Calculated properties

Q: What does r²SCAN+D3(BJ) give for LaLuY2O6 (Pm) (remark: doubtful)?
A: The hole effective mass (harmonic mean over directions) is 1.206 m₀.

Task: estimate the AM05 result for Au2MgSiSe2Te2 (C2).
Answer: hole effective mass (harmonic mean over directions) 0.643 m₀

Task: estimate the PBEsol result for InPOTeSe₂ (P1).
Answer: hole effective mass (harmonic mean over directions) 0.834 m₀, G_VRH 10.36 GPa, E_Hill 25.78 GPa, isotropic Poisson ratio (VRH) 0.244 and isotropic aggregate VP 2.539 km s⁻¹

Q: What does PBEsol give for BaSiTe3 (P-1)?
A: The hole effective mass (harmonic mean over directions) is 0.388 m₀, the G_VRH is 9.47 GPa, the E_Hill is 23.99 GPa, the isotropic Poisson ratio (VRH) is 0.267 and the isotropic aggregate VP is 2.384 km s⁻¹.

Task: estimate the PBEsol result for Cs₄AuCuAs₂ (cesium gold copper arsenide) (C2/m).
Answer: hole effective mass (harmonic mean over directions) 0.863 m₀, G_VRH 5.85 GPa, E_Hill 15.85 GPa, isotropic Poisson ratio (VRH) 0.354 and isotropic aggregate VP 2.123 km s⁻¹

Q: What does r²SCAN+rVV10 give for Au₂WS₄ (gold tungsten sulfide) (I4̄2m)?
A: The hole effective mass (harmonic mean over directions) is 0.582 m₀.

Task: estimate the PBEsol result for InCdBiBr₂Cl₄ (C2).
Answer: hole effective mass (harmonic mean over directions) 0.736 m₀, G_VRH 5.33 GPa, E_Hill 14.49 GPa, largest normal-mode wavenumber at the simulation cell's Brillouin-zone center 223.1 cm^-1, ΔE_mix vs. P312 InCdBiCl₆ and P312 InCdBiBr₆ 0.647 meV atom⁻¹ and isotropic Poisson ratio (VRH) 0.358

Task: estimate the PBEsol result for Ca₄CdCuO₆ (calcium cadmium copper oxide) (C2/m) (remark: doubtful).
Answer: hole effective mass (harmonic mean over directions) 1.652 m₀

Q: What does BLYP give for K₄Pd₂SO₅ (Cm) (remark: doubtful)?
A: The hole effective mass (harmonic mean over directions) is 1.952 m₀.

Task: estimate the optB88-vdW result for Tl₂CdZnF₆ (thallium cadmium zinc fluoride) (P4/mmm) (remark: doubtful).
Answer: hole effective mass (harmonic mean over directions) 0.940 m₀

Q: What does PBEsol give for SrCaNI (R-3m) (remark: doubtful)?
A: The hole effective mass (harmonic mean over directions) is 2.400 m₀.

Task: estimate the LDA result for Na₂HgGeSSe₃ (Cm) (remark: doubtful: the gap is so narrow that the bands may be inverted).
Answer: hole effective mass (harmonic mean over directions) 0.940 m₀

Task: estimate the PBEsol result for Pb₃ZnSn₂S₆ (lead zinc tin sulfide) (C2/m).
Answer: hole effective mass (harmonic mean over directions) 0.138 m₀, G_VRH 21.30 GPa, E_Hill 55.09 GPa, isotropic Poisson ratio (VRH) 0.293 and isotropic aggregate VP 3.328 km s⁻¹

Q: What does mBEEF give for TiSiO4 (I-4) (remark: doubtful)?
A: The hole effective mass (harmonic mean over directions) is 1.710 m₀.

Q: What does PBEsol give for Cs₃FCl₂ (P3̄m1) (remark: doubtful)?
A: The hole effective mass (harmonic mean over directions) is 2.491 m₀.

Q: What does r²SCAN+rVV10+SOC give for Ag₂BaGeCl₆ (R3) (remark: doubtful)?
A: The hole effective mass (harmonic mean over directions) is 1.847 m₀.

Task: estimate the r2SCAN result for In4SbP3 (P-43m).
Answer: hole effective mass (harmonic mean over directions) 0.091 m₀, largest normal-mode wavenumber at the simulation cell's Brillouin-zone center 300.0 cm^-1 and ΔE_mix vs. F4̄3m InP and F4̄3m InSb 44.90 meV atom⁻¹

Task: estimate the r2SCAN result for Na2AlF5 (P4/mmm) (remark: doubtful).
Answer: hole effective mass (harmonic mean over directions) 3.080 m₀

Task: estimate the LDA+U result for AuIrO₂ (gold iridium oxide) (P6₃/mmc).
Answer: hole effective mass (harmonic mean over directions) 2.686 m₀, G_VRH 46.53 GPa, E_Hill 130.4 GPa, single-crystal elastic constant C11 282.9 GPa and single-crystal elastic constant C12 156.2 GPa

Task: estimate the PBEsol result for CdAl₄Sb₄Se (R3m).
Answer: hole effective mass (harmonic mean over directions) 0.186 m₀

Q: What does mBJ give for Na2SrMgBi2 (P-4m2)?
A: The hole effective mass (harmonic mean over directions) is 1.668 m₀.

Q: What does v2-sregTM give for SrCa₅Se₆ (strontium calcium selenide) (C2/m)?
A: The hole effective mass (harmonic mean over directions) is 0.438 m₀.

Task: estimate the PBEsol result for Cd₂Zn₅Te₇ (cadmium zinc telluride) (R3m).
Answer: hole effective mass (harmonic mean over directions) 0.227 m₀, G_VRH 20.00 GPa, E_Hill 52.50 GPa, single-crystal elastic constant C11 73.90 GPa and single-crystal elastic constant C12 34.55 GPa

Q: What does LDA give for AuSiAs (R3m)?
A: The hole effective mass (harmonic mean over directions) is 0.250 m₀.

Task: estimate the r2SCAN result for Hg3NCl3 (Pm).
Answer: hole effective mass (harmonic mean over directions) 1.153 m₀

Q: What does r²SCAN+D3(BJ)-ATM give for ordered Ga₂Te₁.₅Se₁.₅ (P1)?
A: The hole effective mass (harmonic mean over directions) is 0.362 m₀.

Task: estimate the r2SCAN result for AgCoSeS (Cm).
Answer: hole effective mass (harmonic mean over directions) 0.966 m₀ and largest normal-mode wavenumber at the simulation cell's Brillouin-zone center 389.0 cm^-1

Task: estimate the mBEEF result for K₂Rb₂SeTe (R3m) (remark: doubtful).
Answer: hole effective mass (harmonic mean over directions) 3.110 m₀

Task: estimate the r2SCAN result for Hf₂Ru₃Sn intermetallic (P3̄m1).
Answer: hole effective mass (harmonic mean over directions) 0.193 m₀

Q: What does SG4 give for PbAl₂S₄ (lead aluminum sulfide) (I422)?
A: The hole effective mass (harmonic mean over directions) is 1.024 m₀, the G_VRH is 25.33 GPa, the E_Hill is 63.79 GPa, the single-crystal elastic constant C11 is 65.03 GPa and the single-crystal elastic constant C12 is 28.64 GPa.

Task: estimate the r2SCAN result for Ga₄AlP₃As₂ (R3m).
Answer: hole effective mass (harmonic mean over directions) 0.208 m₀

Task: estimate the mTASK result for Na₂YBiTe₄ (sodium yttrium bismuth telluride) (P2/m).
Answer: hole effective mass (harmonic mean over directions) 0.447 m₀